Calculated properties

Calculations on CrCeSbO₆ (P-31c) with r2SCAN+U yield a nearest neighbours (Cr–O) of 1.99 Å, a nearest neighbours (Sb–O) of 1.99 Å and a nearest neighbours (Ce–O) of 2.29 Å.
Calculations on Co₄LaGe₆ (I-42m) with r²SCAN yield a nearest neighbours (Co–Ge) of 2.28 Å and a nearest neighbours (La–Co) of 3.07 Å.
With r²SCAN, we obtain for Pt₄Ni₄Fe₃ (Immm) a nearest neighbours (Ni–Ni) of 2.52 Å, a nearest neighbours (Fe–Ni) of 2.53 Å, a nearest neighbours (Ni–Pt) of 2.56 Å and a nearest neighbours (Fe–Pt) of 2.60 Å.
Calculations on WTa₁₄Zr (Cmmm) with r²SCAN yield a nearest neighbours (Ta–Ta) of 2.83 Å, a nearest neighbours (Ta–W) of 2.83 Å and a nearest neighbours (Zr–Ta) of 2.87 Å.
Calculations on HgAgNaCl₄ (Imma) with r2SCAN+rVV10 yield a nearest neighbours (Hg–Cl) of 2.47 Å, a nearest neighbours (Ag–Cl) of 2.63 Å and a nearest neighbours (Na–Cl) of 2.73 Å.
Calculations on SnGa₂In₆ (C2/m) with r²SCAN yield a nearest neighbours (In–Ga) of 3.01 Å and a nearest neighbours (Ga–Sn) of 3.05 Å.
With r²SCAN, we obtain for AuMg₂Y (Cmcm) a nearest neighbours (Mg–Au) of 2.76 Å and a nearest neighbours (Y–Au) of 3.01 Å.
Calculations on Au₅PtPd₆ (Immm) with r²SCAN yield a nearest neighbours (Pd–Pt) of 2.79 Å and a nearest neighbours (Pd–Au) of 2.80 Å.
Calculations on NaCu₂CmF₈ (I422) with r²SCAN yield a nearest neighbours (Cu–F) of 1.89 Å, a nearest neighbours (Cm–F) of 2.36 Å and a nearest neighbours (Na–F) of 2.41 Å.
With r²SCAN, we obtain for Rh₂BaSi₂ (Fddd) a nearest neighbours (Rh–Si) of 2.34 Å and a nearest neighbours (Ba–Si) of 3.45 Å.
With r²SCAN, we obtain for PdCa₄ (Ibam) a nearest neighbours (Ca–Pd) of 2.99 Å.
With r²SCAN, we obtain for Pt7Ge (Fm-3m) a nearest neighbours (Pt–Ge) of 2.78 Å and a nearest neighbours (Pt–Pt) of 2.78 Å.
With r²SCAN, we obtain for GaZn₂NaO₄ (I-42m) a nearest neighbours (Ga–O) of 1.85 Å, a nearest neighbours (Zn–O) of 1.99 Å and a nearest neighbours (Na–O) of 2.23 Å.
With r2SCAN+U, we obtain for YFO (C2/m) a nearest neighbours (Fe–O) of 1.94 Å and a nearest neighbours (Y–O) of 2.18 Å.
With r2SCAN+rVV10, we obtain for La₄SbSe₃ (I4/mmm) a nearest neighbours (La–Se) of 3.03 Å and a nearest neighbours (La–Sb) of 3.11 Å.
With r²SCAN, we obtain for Au₂LaCa (P2₁/m) a nearest neighbours (Au–Au) of 3.00 Å, a nearest neighbours (Ca–Au) of 3.08 Å and a nearest neighbours (La–Au) of 3.13 Å.
With r²SCAN, we obtain for IrRhCr (I4mm) a nearest neighbours (Cr–Ir) of 2.65 Å and a nearest neighbours (Cr–Rh) of 2.67 Å.
Calculations on Sn₃SeS₂ (Immm) with r2SCAN+rVV10 yield a nearest neighbours (Sn–S) of 2.88 Å and a nearest neighbours (Sn–Se) of 2.93 Å.
With r²SCAN, we obtain for HgCa₂Cs₃F₉ (P-3m1) a nearest neighbours (Ca–F) of 2.25 Å, a nearest neighbours (Hg–F) of 2.31 Å and a nearest neighbours (Cs–F) of 3.19 Å.
With r2SCAN+rVV10, we obtain for Bi₃SnNa₂K₃ (Ibca) a nearest neighbours (Sn–Bi) of 2.95 Å, a nearest neighbours (Na–Bi) of 3.12 Å and a nearest neighbours (K–Bi) of 3.59 Å.
With r2SCAN+rVV10, we obtain for SnSbAsSe (R3m) a nearest neighbours (Sb–As) of 2.67 Å and a nearest neighbours (Sn–Se) of 2.71 Å.
Calculations on RbF·2H2O (Pmc21) with r2SCAN+rVV10 yield a nearest neighbours (O–H) of 0.98 Å, a nearest neighbours (H–F) of 1.69 Å and a nearest neighbours (Rb–O) of 2.83 Å.
With r²SCAN, we obtain for SnAlAgSe₄ (Imma) a nearest neighbours (Ag–Se) of 2.57 Å, a nearest neighbours (Al–Se) of 2.59 Å and a nearest neighbours (Sn–Se) of 2.71 Å.
With r²SCAN, we obtain for Ag₂Pd₃Sr (P6/mmm) a nearest neighbours (Pd–Ag) of 2.74 Å and a nearest neighbours (Sr–Ag) of 3.19 Å.
With r2SCAN+rVV10, we obtain for BiMgCsPo₃ (P2₁/m) a nearest neighbours (Mg–Po) of 2.88 Å, a nearest neighbours (Bi–Po) of 3.05 Å and a nearest neighbours (Cs–Po) of 3.90 Å.
Calculations on Pd₂Ba₆O (C2/c) with r²SCAN yield a nearest neighbours (Ba–O) of 2.51 Å and a nearest neighbours (Ba–Pd) of 3.16 Å.
Calculations on PtCuRbCl₆ (P312) with r2SCAN+rVV10 yield a nearest neighbours (Pt–Cl) of 2.34 Å, a nearest neighbours (Cu–Cl) of 2.49 Å and a nearest neighbours (Rb–Cl) of 3.23 Å.
Calculations on Rb2Na3Br5 (C2/m) with r2SCAN+rVV10 yield a nearest neighbours (Na–Br) of 2.83 Å and a nearest neighbours (Rb–Br) of 3.38 Å.
Calculations on LiTi2(PO4)3 (R-3c) with r²SCAN yield a nearest neighbours (P–O) of 1.53 Å, a nearest neighbours (Ti–O) of 1.90 Å and a nearest neighbours (Li–O) of 2.25 Å.
With r2SCAN+rVV10, we obtain for C₃₂H₃₂N₆O₂ (P-1) a nearest neighbours (H–O) of 1.00 Å, a nearest neighbours (C–H) of 1.08 Å, a nearest neighbours (C–N) of 1.34 Å, a nearest neighbours (C–O) of 1.35 Å and a nearest neighbours (C–C) of 1.38 Å.
Calculations on Tl2NiSnO6 (C2) with r2SCAN+U yield a nearest neighbours (Ni–O) of 2.02 Å, a nearest neighbours (Sn–O) of 2.05 Å and a nearest neighbours (Tl–O) of 2.11 Å.
Calculations on InZn₄Ca₂Ge₃ (P-4m2) with r²SCAN yield a nearest neighbours (Zn–Ge) of 2.41 Å, a nearest neighbours (Zn–In) of 2.67 Å and a nearest neighbours (Ca–Ge) of 3.23 Å.